DFT results

NiCu6Zn (P4/mmm), neutral C in an interstitial position, 32 atoms per supercell / PBEsol / N(E) within ~0.4 eV of EF: 0.344 states/eV per atom
ordered LaCuAs0.5P0.5 (C2/m) / PBEsol / N(E) within ~0.4 eV of EF: 0.614 states/eV per atom / mixing enthalpy with respect to P63/mmc LaCuP and P63/mmc LaCuAs: 1.530 meV atom⁻¹
Pd5InGe (P4/mmm) / r2SCAN / N(E) within ~0.4 eV of EF: 0.353 states/eV per atom
C15 TaV2, Pt-for-vanadium substitution, sublattice concentration 1/16 / HSE06 / N(E) within ~0.4 eV of EF: 0.369 states/eV per atom
HfIrRh2 (P4/mmm), neutral missing Hf atom, 32 atoms per supercell / SG4 / N(E) within ~0.4 eV of EF: 0.966 states/eV per atom
rock-salt HfC (Fm-3m), Ga-for-Hf substitution, sublattice concentration 1/16 / r2SCAN / N(E) within ~0.4 eV of EF: 0.193 states/eV per atom
Hf3ZrC4 (P4/mmm), neutral Zr vacancy, 32-atom cell / r2SCAN / N(E) within ~0.4 eV of EF: 0.229 states/eV per atom
ordered NbAs0.125P0.875 (Amm2) / r2SCAN+rVV10 / N(E) within ~0.4 eV of EF: 0.237 states/eV per atom
La8Sn5P (I-4), neutral missing La atom (9-fold site), 28 atoms per supercell / r2SCAN / N(E) within ~0.4 eV of EF: 0.537 states/eV per atom
Mn4ZnN3 (P63/mmc) / r2SCAN / N(E) within ~0.4 eV of EF: 0.472 states/eV per atom / spin polarization around the Fermi energy: 13.71 % / largest on-site spin moment: 3.557 μB
Ti4Cu3Al (P4mm), Nb-for-Ti substitution (site 2 of 4), sublattice concentration 1/16 / PBEsol / N(E) within ~0.4 eV of EF: 0.614 states/eV per atom
Pd5AuIn4 (P4/mmm), Cu-for-Au substitution, sublattice concentration 1/4 / r2SCAN / N(E) within ~0.4 eV of EF: 0.318 states/eV per atom
HfNbCr4 (F-43m), Co-for-Cr substitution, sublattice concentration 1/16 / r2SCAN / N(E) within ~0.4 eV of EF: 0.853 states/eV per atom
Au4AgIn3Bi2 (P3m1), Sn substituting for Bi (11-fold site), 1 in 6 / r2SCAN / N(E) within ~0.4 eV of EF: 0.372 states/eV per atom
NbSnTe3Se (Pm) / r2SCAN+D3(BJ) / N(E) within ~0.4 eV of EF: 0.392 states/eV per atom
MnCo3Ga2 (Cmmm), neutral missing Co atom (14-fold site), 24 atoms per supercell / HSE06 (remark: doubtful: the cells may be in different spin or electronic states, so their differences needn't come from the stated change) / N(E) within ~0.4 eV of EF: 0.248 states/eV per atom / spin polarization around the Fermi energy: 5.53 % / total spin moment ms of the cell: 29.71 μB
Sr2Pd4GeBi3 (P-4m2), neutral missing Pd atom (site 2 of 3), 30 atoms per supercell / HSE06 / N(E) within ~0.4 eV of EF: 0.431 states/eV per atom
Hf2Ta3Nb2C7 (I4mm), N-for-C substitution (site 6 of 7), 2.86% N substitution / PBEsol / N(E) within ~0.4 eV of EF: 0.303 states/eV per atom
Mg2Cu3Zn (P63/mmc), neutral Mg-on-Zn antisite defect, 36 atoms per supercell / LDA / N(E) within ~0.4 eV of EF: 0.328 states/eV per atom
thortveitite-type Co2P2O7 / PBEsol+SOC / N(E) within ~0.4 eV of EF: 0.614 states/eV per atom / largest on-site spin moment: 2.619 μB / maximum absolute m_orb over all atomic sites: 0.258 μB
β-ThSi2 / TM / N(E) within ~0.4 eV of EF: 0.582 states/eV per atom
Ti4W4C5 (R3m) / vdW-DF2 / N(E) within ~0.4 eV of EF: 0.533 states/eV per atom
NbW3S2Se6 (Imm2), neutral Se-on-S antisite defect, 24 atoms per supercell / r2SCAN+D3(BJ) / N(E) within ~0.4 eV of EF: 0.313 states/eV per atom
W2Rh9Ga (P4/mmm) / PBEsol / N(E) within ~0.4 eV of EF: 0.695 states/eV per atom